formula  symmetry  system  method  remark  result
amorphous SiBCN containing 8 atomic percent hydrogen (modeled as Si28B24N54C8H10)  -  one CO2 molecule, energetically preferred site in one glass model, centered 3.12 Å from the nearest atom of the unperturbed network, closest approach O–H at 2.53 Å  r²SCAN+rVV10  not checked against measurements; the glass is a bond-switching model; for the intact gas, which may also react with the glass  solution energy (relative to the free gas, negative if bound) -0.62 eV; ZPE correction to E_sol 0.02 eV
nickel monosilicide  No. 62  bound S–vacancy pair, with the vacancy on the Si site,, S with 6 Ni and 2 Si neighbors, including Si vacancy formation, chemical potentials from gaseous S2 for S and the pure element for Si  RPBE on rescaled r²SCAN geometries  not checked against measurements  solution energy without ZPE correction 0.79 eV; solution energy with zero-point vibrational energy (ZPVE) evaluated at the r2SCAN level 0.82 eV
one excess Ga atom in hydrogenated a-SiN at 20 at.% H  -  charge +3, Fermi level at the gap centre, ⟨lowest-energy site⟩ averaged over the simulation cells  r²SCAN+rVV10 on r²SCAN geometries  not checked against measurements; the glass is a bond-switching model; the glass settled further in some cells; the guest binds to a flaw of the glass in some cells  dissolution energy relative to bulk Ga 4.66 eV; E_sol (ref. free Ga atom) 1.63 eV
tungsten interstitial in amorphous TaC  -  relaxed from the largest voids, site-averaged  PBEsol on r²SCAN geometries  not checked against measurements; a learned potential made the glass; the glass settled further at some sites  dissolution energy relative to bulk W -0.70 eV
TiC  Fm-3m  interstitial Si  optB86b-vdW on r²SCAN geometries  not checked against measurements  dissolution energy of Si, referenced to bulk Si 5.32 eV
hydrogenated amorphous carbon (a-C:H) with 36% H (modelled as C96H54)  -  one NO molecule, at one cell's lowest site, centred 1.66 Å from the nearest atom of the undisturbed glass, closest contact O to H 1.96 Å  r²SCAN on r²SCAN+rVV10 geometries  not checked against measurements; the glass is a bond-switching model; the search can miss sites where the gas takes an electron or reacts  solution energy (relative to the free gas, negative if bound) 0.18 eV
extra Ba atom in fluorosilicate glass (SiOF) with 7% F  -  q = 0, ensemble mean over amorphous models, lowest-energy site in each  r²SCAN  not checked against measurements; the glass is a bond-switching model  dissolution energy relative to bulk Ba -1.00 eV; E_sol (ref. free Ba atom) -3.01 eV
hydrogenated amorphous silicon (a-Si:H) containing 10% hydrogen (H12Si108 supercell)  -  one CH4 molecule, most favorable site in one cell, center to nearest glass atom 2.53 Å before insertion, shortest contact after insertion 2.21 Å for H–H  r²SCAN+rVV10  not checked against measurements; a learned potential made the glass  solution energy (relative to the free gas, negative if bound) -0.31 eV; ZPE correction to E_sol 0.04 eV
interstitial Tl atom in organosilicate glass (SiCOH) with 25% CH2 bridges  -  q = 0, ensemble mean over amorphous models, lowest-energy site in each  HSE06 on r²SCAN geometries  not checked against measurements; the glass is a bond-switching model  E_sol (ref. free Tl atom) -0.15 eV
pentatitanium trisilicide  No. 193  Mo replacing Si (Mo_Si), rich conditions defined by equilibrium with the elemental solids or by vacancy formation energies falling to zero, other intermetallic or compound phases disregarded  PBEsol on r²SCAN geometries  not checked against measurements  dissolution energy of Mo from bulk Mo (Ti-rich) 0.97 eV; dissolution energy of Mo from bulk Mo (Si-rich) 3.21 eV
an extra Hf atom in amorphous Ti42C17N41  -  relaxed from the largest voids, mean over sites  RPBE on r²SCAN geometries  not checked against measurements; a learned potential made the glass  dissolution energy relative to bulk Hf -1.58 eV
hafnium(IV) carbide  No. 225  H interstitial (H_i), most stable position, H coordination: 1 C, H source: H2(g)  RPBE on rescaled r²SCAN geometries  not checked against measurements  solution energy without ZPE correction 0.96 eV; solution energy with zero-point vibrational energy (ZPVE) evaluated at the r2SCAN level 1.14 eV
hafnium metal  No. 194  H interstitial (H_i), energetically most favorable site, gaseous H2 as the H reservoir  RPBE on rescaled r²SCAN geometries  -  solution energy without ZPE correction -0.22 eV; solution energy with zero-point vibrational energy (ZPVE) evaluated at the r2SCAN level -0.11 eV
barium interstitial in amorphous Si3N4  -  charge +2, Fermi level at the gap centre, ⟨lowest-energy site⟩ averaged over the simulation cells  HSE06 on r²SCAN geometries  not checked against measurements; a learned potential made the glass; the guest binds to a flaw of the glass in some cells  E_sol (ref. free Ba atom) -2.75 eV
organosilicate glass (SiCOH) with one methyl group to three Si (modelled as Si30C10O55H30)  -  one HCl molecule, at one cell's lowest site, centred 2.44 Å from the nearest atom of the undisturbed glass, closest contact H to O 1.92 Å  rev-vdW-DF2 on r²SCAN+rVV10 geometries  not checked against measurements; the glass is a bond-switching model  solution energy (relative to the free gas, negative if bound) -0.44 eV
amorphous Al2O3  -  one Ne atom, at one cell's lowest site, centred 2.49 Å from the nearest atom of the undisturbed glass, closest contact Ne to Al 2.62 Å  r²SCAN on r²SCAN+rVV10 geometries  not checked against measurements; a learned potential made the glass  solution energy (relative to the free gas, negative if bound) 0.21 eV